| Crystal | Symmetry | Case | Method | Computed band gap [eV] |
|---|---|---|---|---|
| NaAuC2N2 | No. 148 | +0.5% (0001) biaxial strain | HSE06@PBE | 2.12 |
| WAs2O7 | No. 14 | (010) in-plane biaxial strain of +2.4%, no out-of-plane cell relaxation | HSE06@PBE | 4.20 |
| AgCd2OH3 | No. 123 | - | RPBE | 0.00 |
| Sn3Ge | C2/c | -3.6% biaxial strain in the (001) plane, other dimensions held | DFT (PBEsol) | 0.00 |